DFT results

crystal, space group, theory, incompressibility [GPa]
BaGdTe2, P63/mmc, r2SCAN, 43
LiBaCuGeSe4, I-4, r²SCAN+rVV10, 44
Ca3LaAs3, R3c, r2SCAN, 50
V3Sn, Pm-3n, r2SCAN, 117
Ti5MoSn2, P-4m2, PBEsol, 141
HfTi2O, Cmmm, r2SCAN, 161
Sr2YMn2FeO9, P-3c1, r²SCAN+U, 185
AuRe3Se4, P-1, r²SCAN+rVV10, 55